Calculated properties

* 4H-SiC, B replacing Si adjacent to Cl replacing C, 4H polytype, charge +1, spin 1/2, on the hexagonal site of C and the quasi-cubic site of Si, about C1 symmetry, nucleus: Si with 4 C at 1.89 to 1.91 Å and 1 Si at 2.64 Å, 2.64 Å from the atom with the most spin: r2SCAN on HSE06 geometries (remark: the isotropic part lacks core polarization) ²⁹Si isotropic hyperfine coupling constant 0.85 MHz, anisotropic ²⁹Si hyperfine constant b (A∥ = a + 2b) -1.35 MHz
* diamond cubic Si (Fd-3m), S on Si's site next to interstitial H, charge 0, spin 1/2, about C3v symmetry, nucleus: Si with 4 Si at 2.35 to 2.36 Å, 3.86 Å from the atom with the most spin, mean of 3 alike: DD-PBE0 on HSE06 geometries (remark: the cell is far too small for this state; the isotropic part lacks core polarization) ²⁹Si isotropic hyperfine coupling constant -21.4 MHz, anisotropic ²⁹Si hyperfine constant b (A∥ = a + 2b) -0.57 MHz